Calculated properties

| crystal | space group | functional | remark | result |
|---|---|---|---|---|
| Zr$_{6}$CuBi$_{2}$ | P$\bar{6}$2m | r²SCAN | - | DOS at the Fermi level 0.76 per eV per atom |
| Hf$_{2}$WIn | P4/mmm | r²SCAN | - | stiffness coefficient c$_{11}$ 228 GPa; stiffness coefficient c$_{12}$ 109 GPa; stiffness coefficient c$_{13}$ 106 GPa; stiffness coefficient c$_{33}$ 171 GPa; stiffness coefficient c$_{44}$ 81.0 GPa; stiffness coefficient c$_{66}$ 88.2 GPa |
| V$_{6}$InGe | Pm$\bar{3}$ | r²SCAN | With all its spins parallel, the crystal lies 39 meV per spin above this order in r2SCAN, which is far less than in the model. So its spins don't follow the model, and none of these values can be relied on | asymptotic Curie temperature -1110 K |
| Na$_{7}$Y$_{2}$(P$_{3}$O$_{10}$)(P$_{2}$O$_{7}$)$_{2}$ | P2/c | r²SCAN | - | EFG V$_{zz}$ (Y) -4.92 ×10²¹ V/m²; EFG asymmetry (Y) 0.88 |
| Sc$_{2}$ZrRu$_{3}$Si$_{3}$ | Amm2 | r²SCAN | - | EFG V$_{zz}$ (Sc) -0.95 ×10²¹ V/m²; EFG asymmetry (Sc) 0.81; Sc quadrupolar coupling magnitude 5.03 MHz; highest nuclear quadrupole resonance frequency of scandium 1.00 MHz; EFG V$_{zz}$ (Zr) -1.40 ×10²¹ V/m²; EFG asymmetry (Zr) 0.94 |
| CaZrTiIr$_{2}$ | I$\bar{4}$m2 | r²SCAN | - | bulk modulus 130 GPa |
| CaCoRhB$_{2}$ | I$\bar{4}$m2 | r²SCAN | - | d$_{NN}$(Co–B) 2.03 Å; d$_{NN}$(Rh–B) 2.03 Å; d$_{NN}$(Ca–Co) 3.08 Å |
| Mg$_{2}$ZnF$_{6}$ | P$\bar{3}$m1 | r²SCAN | - | E$_{hull}$ 72 meV/atom; E$_{coh}$ per atom 4.48 eV/atom; crystallographic density D$_{x}$ 3.75 g/cc |
| U$_{2}$HfS$_{6}$ | C2/m | r2SCAN+rVV10 | - | magnetization M 0.44 μ_B/atom |
| C14H10MnN6Ni | C2/m | r2SCAN+rVV10 | - | hydrostatic pressure coefficient of the energy gap -76.3 meV/GPa; theoretical volume deformation potential of the band gap a$_{V}$ 0.94 eV; theoretical rate of change of the minimum vertical gap with the natural logarithm of volume 1.03 eV; logarithmic derivative of the magnetic moment with respect to volume -0.08; K 12.4 GPa |
| InTa2Te4 | Imm2 | r2SCAN+rVV10 | - | ΔH$_{f}$ -0.33 eV/atom |
| MgZr$_{3}$Pd$_{12}$ | P4/mmm | r²SCAN | - | plasma energy ħω_p 3.46 eV; rms band velocity at the Fermi level 5.44 ×10⁵ m/s; interconnect figure of merit ρλ 24.8 ×10⁻¹⁶ Ω m²; minimum plasma energy ħω_p 2.64 eV; ħω_p (max) 3.81 eV; ρ$_{0λ}$ along the best axis 20.2 ×10⁻¹⁶ Ω m² |
| Sr2Au3Sb | Fmmm | r²SCAN | - | real dielectric function ε$_{1}$(633 nm) -2.8; Im(ε) at 633 nm 15 |
| NpAsS | P2$_{1}$/m | r²SCAN | - | plasma energy ħω_p 1.97 eV; rms band velocity at the Fermi level 5.41 ×10⁵ m/s; interconnect figure of merit ρλ 85.9 ×10⁻¹⁶ Ω m²; minimum plasma energy ħω_p 0.51 eV; ħω_p (max) 2.97 eV; ρ$_{0λ}$ along the best axis 42.5 ×10⁻¹⁶ Ω m² |
| RaZnCm2S5 | I4/mcm | r²SCAN | - | occupied S 3p band centre relative to the VBM -2.19 eV |
| ScCuZn2 | F-43m | r²SCAN | - | occupation n_3d per Sc atom 2.5; scandium 3d band centre (filled states only, Fermi level at zero) -1.88 eV; occupation n_3d per Cu atom 9.7; copper 3d band centre (filled states only, Fermi level at zero) -3.17 eV; occupation n_3d per Zn atom 9.9; zinc 3d band centre (filled states only, Fermi level at zero) -7.42 eV |
| AuHfN | I4/mmm | r²SCAN | - | average volume per atom 16.2 Å3/atom |
| Fe$_{2}$NiAl | P4/mmm | r²SCAN | - | EFG V$_{zz}$ (Al) -0.57 ×10²¹ V/m²; EFG asymmetry (Al) 0.00; Al quadrupolar coupling magnitude 2.00 MHz; highest nuclear quadrupole resonance frequency of aluminum 0.601 MHz |
| Ca3Pd2Si4 | C2/m | r²SCAN | - | real dielectric function ε$_{1}$(633 nm) 1.9; Im(ε) at 633 nm 11 |
| YbIrF$_{7}$ | P2$_{1}$ | r2SCAN shifted to the HSE06 gap | - | refractive index in the long-wavelength limit 1.85; optical permittivity ε$_{opt}$ 3.43; index of refraction at 589 nm 2.81; long-wavelength refractive-index anisotropy 0.061; birefringence (λ = 589 nm) 0.560; direct optical absorption onset E$_{onset}$ at 1 μm⁻¹ 2.17 eV |
| Zr$_{5}$NiSn$_{3}$ | P6$_{3}$/mcm | r²SCAN | - | unscreened Drude plasma energy 2.90 eV; minimum unscreened ħω_p over polarizations 1.98 eV; ħω of the lowest plasmon 16.20 eV; solar absorptivity of the opaque material 48 %; visible light transmittance of a 10 nm film 25 %; spectral extent of optical hyperbolicity 0.00 eV |
| VCr$_{3}$Mn$_{4}$ | Pmmm | r²SCAN | - | V 3d projected DOS at the Fermi level (states/eV per V atom) 0.24; Cr 3d projected DOS at the Fermi level (states/eV per Cr atom) 0.59; Mn 3d projected DOS at the Fermi level (states/eV per Mn atom) 0.17 |
| SrIrGe2 | Cmcm | r²SCAN | - | occupation n_5d per Ir atom 8.2; iridium 5d band centre (filled states only, Fermi level at zero) -2.99 eV; occupation n_4s per Ge atom 1.5; germanium 4s band centre (filled states only, Fermi level at zero) -8.67 eV; occupation n_4p per Ge atom 3.0; germanium 4p band centre (filled states only, Fermi level at zero) -3.26 eV |
| Ca$_{4}$Ag$_{2}$ZnGa | R$\bar{3}$m | r²SCAN | - | stiffness coefficient c$_{11}$ 78.6 GPa; stiffness coefficient c$_{12}$ 23.8 GPa; stiffness coefficient c$_{13}$ 19.0 GPa; stiffness coefficient c$_{33}$ 82.4 GPa; stiffness coefficient c$_{44}$ 21.7 GPa; stiffness coefficient c$_{14}$ -6.5 GPa |
| RhF$_{4}$ | P2$_{1}$/c | r2SCAN+rVV10 | - | hole density-of-states effective mass 17 m_0; effective density of states in the valence band at 300 K 1.7e+21 cm^-3; VB1–VB2 splitting in the spin channel of the VBM 0.00 eV |
| CaH$_{2}$P$_{4}$O$_{12}$ | P2$_{1}$/c | r²SCAN | - | ΔH$_{f}$ -2.29 eV/atom |
| Cr$_{2}$B$_{3}$ | Cmcm | r²SCAN | - | imaginary part of the dielectric constant due to interband transitions at 0.5 eV 90; imaginary part of the dielectric constant due to interband transitions at 0.75 eV 63; imaginary part of the dielectric constant due to interband transitions at 1 eV 46; imaginary part of the dielectric constant due to interband transitions at 1.25 eV 35; imaginary part of the dielectric constant due to interband transitions at 1.5 eV 26; imaginary part of the dielectric constant due to interband transitions at 2 eV 22 |
| Y2CoSi | Amm2 | r²SCAN | - | plasma energy ħω_p 2.23 eV; rms band velocity at the Fermi level 2.55 ×10⁵ m/s; interconnect figure of merit ρλ 27.9 ×10⁻¹⁶ Ω m²; minimum plasma energy ħω_p 1.46 eV; ħω_p (max) 2.66 eV; ρ$_{0λ}$ along the best axis 21.4 ×10⁻¹⁶ Ω m² |
| MgCo$_{4}$Ga$_{11}$ | P2/m | r²SCAN | - | imaginary part of the dielectric constant due to interband transitions at 0.5 eV 17; imaginary part of the dielectric constant due to interband transitions at 0.75 eV 19; imaginary part of the dielectric constant due to interband transitions at 1 eV 21; imaginary part of the dielectric constant due to interband transitions at 1.25 eV 20; imaginary part of the dielectric constant due to interband transitions at 1.5 eV 17; imaginary part of the dielectric constant due to interband transitions at 2 eV 20 |
| PdCu$_{2}$Au | Fm$\bar{3}$m | r²SCAN | - | mean Pd Bader volume 15.7 Å³; mean Cu Bader volume 10.8 Å³; mean Au Bader volume 18.0 Å³ |
| SrCa$_{2}$Sb$_{2}$ | P$\bar{3}$m1 | HSE06 | - | theoretical smallest direct band-gap energy E$_{g}$,dir 2.42 eV; theoretical E$_{g}$ (with SOC) 1.65 eV; theoretical E$_{g}$^dir (with SOC) 2.34 eV |
| Rb$_{2}$Sc$_{2}$As$_{2}$O | I4/mmm | r2SCAN+rVV10 | - | average Bader charge of Rb 0.72 e; average Bader charge of Sc 1.76 e; average Bader charge of As -1.76 e; average Bader charge of O -1.45 e |